When Mo5Nb3 (space group Amm2, orthorhombic) is calculated with r2SCAN, the room-temperature resistivity is 5.3 micro-ohm cm. When Ag2CuCa3 (space group P4/mmm, tetragonal) is calculated with r2SCAN, the room-temperature resistivity is 12.9 micro-ohm cm. We ran r2SCAN on MoPt (space group Pmma) and found that its room-temperature resistivity is 18.0 micro-ohm cm. We ran r2SCAN on AlW2Ti3 (space group P4/mmm, tetragonal) and found that its room-temperature resistivity is 28.3 micro-ohm cm. We ran PBEsol on Cu3Pt2 (space group C2/m, monoclinic) and found that its room-temperature resistivity is 7.4 micro-ohm cm. When CuZn2Pd5 (space group I4/mmm, tetragonal) (lattice parameters set to Pd5Au2Cu values) is calculated with PBEsol, the room-temperature resistivity is 13.4 micro-ohm cm. We ran PBEsol on Al2PdPt (space group Fm-3m, cubic) and found that its room-temperature resistivity is 11.0 micro-ohm cm. We ran r2SCAN on TaGeSi (space group Fdd2, orthorhombic) (lattice parameters set to MoGeSi values) and found that its room-temperature resistivity is 22.0 micro-ohm cm. In experiments on unstrained TaGeSi (P6222), the resistivity is 60 μΩ cm (298 K). When AgTi4C2Sb (space group P-6m2, hexagonal) is calculated with PBEsol, the room-temperature resistivity is 32.0 micro-ohm cm. We ran PBEsol on TaZr2TiN4 (space group Pmm2) (on the lattice of HfZr2TiN4) and found that its room-temperature resistivity is 21.3 micro-ohm cm. We ran PBEsol on CaAgGa3 (space group I-4m2) (on the lattice of CaMgGa3) and found that its room-temperature resistivity is 16.7 micro-ohm cm. When V2TaC2 (space group R-3m, rhombohedral) is calculated with r2SCAN, the room-temperature resistivity is 17.3 micro-ohm cm. We ran PBEsol on PtRh2Nb3 (space group P4/mmm, tetragonal) and found that its room-temperature resistivity is 17.7 micro-ohm cm. We ran PBEsol on hcp Ti and found that its room-temperature resistivity is 51.2 micro-ohm cm. Experimentally, it has a resistivity of 42 μΩ cm (α hcp). We ran PBEsol on ordered LaGe0.5Si0.5 (space group Amm2, orthorhombic) and found that its room-temperature resistivity is 48.3 micro-ohm cm. When ordered Hf1.5Zr0.5Al (space group P-3m1, trigonal) (lattice parameters set to Hf3NbAl2 values) is calculated with r2SCAN, the room-temperature resistivity is 44.9 micro-ohm cm. When PdNbZr2 (space group P4/mmm, tetragonal) is calculated with PBEsol, the room-temperature resistivity is 25.1 micro-ohm cm. We ran r2SCAN on Al3NiRu2 (space group P4/mmm, tetragonal) and found that its room-temperature resistivity is 9.8 micro-ohm cm. When ZrRu2Si2 (space group I4/mmm) is calculated with PBEsol, the room-temperature resistivity is 22.6 micro-ohm cm. We ran PBEsol on SnAgCu (space group P4/nmm, tetragonal) (lattice parameters set to CuInSn values) and found that its room-temperature resistivity is 13.7 micro-ohm cm. When CuAu2Pt (space group Cmmm, orthorhombic) is calculated with r2SCAN, the room-temperature resistivity is 3.5 micro-ohm cm. We ran r2SCAN on rock salt TiC (+1.5% [001] uniaxial strain, lateral dimensions fixed) and found that its room-temperature resistivity is 12.8 micro-ohm cm. As measured, unstrained TiC (Fm-3m) has a resistivity of 70 μΩ cm (ceramic, 293 K). When NbHf2Ge (space group P4/mmm, tetragonal) is calculated with r2SCAN, the room-temperature resistivity is 36.0 micro-ohm cm. We ran r2SCAN on Ag2LaSi2 (space group I4/mmm, tetragonal) and found that its room-temperature resistivity is 14.7 micro-ohm cm. When CaIrGa3 (space group I4mm) is calculated with PBEsol, the room-temperature resistivity is 26.7 micro-ohm cm. We ran r2SCAN on Zn3Zr (space group P63/mmc, hexagonal) and found that its room-temperature resistivity is 33.0 micro-ohm cm. When CuIrCa (space group Imma, orthorhombic) (lattice parameters set to CaIrPd values) is calculated with r2SCAN, the room-temperature resistivity is 48.8 micro-ohm cm. We ran PBEsol on NbRuAl (space group Cmcm) and found that its room-temperature resistivity is 44.7 micro-ohm cm. We ran r2SCAN on Ni3YSi2 (space group Cmmm, orthorhombic) and found that its room-temperature resistivity is 17.7 micro-ohm cm. When GaRu3Sc2 (space group Cmmm, orthorhombic) is calculated with PBEsol, the room-temperature resistivity is 17.6 micro-ohm cm. When body-centered cubic Mo ((111)-plane biaxial strain: +0.8%) is calculated with PBEsol, the room-temperature resistivity is 5.5 micro-ohm cm. Experimentally, unstrained Mo (Im-3m) has a resistivity of 5.2 μΩ cm (293 K). We ran PBEsol on Mg2NiCu (space group P4/mmm) and found that its room-temperature resistivity is 5.8 micro-ohm cm.